Compound  Case  Method  Remark  Result
one F atom replacing one O atom in a-Ga₂O₃  O site, originally CN = 3 with r(O–Ga) = 1.85, 1.85, 1.96 Å, EC − EF = 0, w.r.t. ½F₂ and ½O₂  HISS  a learned potential made the glass; not checked against measurements; one site in one model; the ion has left its site, so it's more like an interstitial near a neutral vacancy  formation energy (charge -1) -0.75 eV
W_Ti substitutional defect in amorphous Ti₃₈B₂₅N₃₇  site average  RPBE on r²SCAN geometries  not checked against measurements; a learned potential made the glass; the electronic state varies in some hops; sites were chosen for an easy hop of the host's atom  barrier to hop into a neighbouring Ti vacancy 1.90 eV; activation energy of the vacancy hop relative to Ti's own (barrier difference less binding) 0.85 eV
amorphous SiO₂ with 4.1×10¹⁴ OH/cm²  reaction O-H* + MoO2Cl2 → O-MoO2Cl* + HCl at a full inhibitor layer of butyltrihydroxysilane (bound by Si(nBu)(OH)3 + H* → SiC4H11O2* + H2O; 2.8 per nm²), less one molecule per cell,, 1.45 nm² surface unit cell  HSE06-D3(BJ)//r²SCAN+rVV10  not checked against measurements; one patch of a glass that a learned potential made; the slab has a lower form  transition-state energy (relative to the separated reactants) -0.58 eV; activation barrier (from the adsorbed state) 0.45 eV; reaction energy (from the separated reactants to the adsorbed products) -1.04 eV; reaction energy (from the separated reactants to the separated products) -0.63 eV
I replacing one Si atom in the outermost atomic layer of the Si-terminated (112) surface of tetragonal MoSi₂  optimized geometry has I off its nominal site  r²SCAN+rVV10 on rescaled rev-vdW-DF2 geometries  the same calculation in rev-vdW-DF2 missed its lab check on pure metals  substitution energy (I taken from gaseous HI minus ½ H2, Si returned to solid Si) -0.57 eV; segregation energy (from the like site 4.4 Å deep, negative if this site is favored) -4.71 eV
decomposition of chemisorbed or physisorbed CH₃CH(CH₃)OH to surface-bound CH₃CH(CH₃)O and H on N/Ti-terminated TiN(100)  -  rev-vdW-DF2  this method missed its lab check  activation barrier from the adsorbed reactant 0.38 eV; energy of the transition state relative to the gas-phase reactant -0.45 eV
vacuum-separated ZrO₂ (010) slab containing 6 cation layers and constructed from the monoclinic structure (space group P21/c)  surface oxygen replaced by chlorine (2 Cl per O), 1 O exchanged per side per 27 Å²  r²SCAN+rVV10  the same calculation in HSE06 missed its lab check; the k-mesh can miss a band edge  ionisation energy (from the bulk band edge, mean of both faces) 8.58 eV
reaction Ru(tmm)(CO)3(g) + 2 N2H4(g) → Ru(s) + 2 C2H4(g) + 3 CO(g) + 3 H2(g) + 2 N2(g)  tmm: trimethylenemethane  ωB97M(2) with measured sublimation enthalpies  the same calculation in ωB97M-V missed its lab check  reaction enthalpy at 298 K 0.25 eV
the reaction Al(CH3CH(CH2)CH3)2(N(CH3)2)* → Al(CH3CH(CH2)CH3)(N(CH3)2)* + CH3CH(CH2)CH3* on Al-terminated Al3Ta(110)  -  rev-vdW-DF2  the saddle is mainly another motion than the bond's breaking  Al-C distance in the transition state (breaking bond) 2.08 Å; magnitude of the transition state's imaginary frequency (rigid slab) 16 cm-1; net Bader charge on the adsorbate in the transition state -0.60 e; zero-point correction to the forward barrier 0.01 eV
gas-phase oxidative addition of NH₃ to IrCl(CO)₃ to form IrH(NH₂)Cl(CO)₃  -  transition-state theory with Eckart tunneling on ωB97M-V//ωB97X-D3(BJ)  this method missed its lab check on rates; may be far slower at low pressure  log10 of the reaction probability per collision (100 °C, high-pressure limit) -27.3; log10 of the reaction probability per collision (200 °C, high-pressure limit) -22.6; log10 of the reaction probability per collision (300 °C, high-pressure limit) -19.4; log10 of the reaction probability per collision (400 °C, high-pressure limit) -17.1
gaseous LaI2(OH)⁻  doublet, anion of: hydroxodiiodolanthanum  ωB97X-D3(BJ)  -  La-I distance (center to ligand) 3.020 Å; La-O distance 2.179 Å; I-La-I angle 119 degrees; smallest I-La-O angle 113 degrees; largest I-La-O angle 114 degrees
amorphous In-Ga-Zn oxide (In:Ga:Zn = 2:1:1)  In atom (bonded to 6 O at 2.09 to 2.29 Å), defect-free, quenched sample 3  HSE06 on r²SCAN geometries  such values missed their lab check, which had only other elements; a learned potential made the glass  quadrupole coupling C_Q of ¹¹⁵In -100 MHz
2×1-reconstructed Si(100) with both atoms of each dimer terminated by one Cl apiece  reaction HfCl4 → HfCl4 (which only trades Cl with the surface, and is left with no bond to it), 1.18 nm² surface unit cell  rev-vdW-DF2//r²SCAN+rVV10  r2SCAN+rVV10 missed its lab check on barriers  activation barrier (from the adsorbed state) 0.81 eV; transition-state energy (relative to the separated reactants) 0.52 eV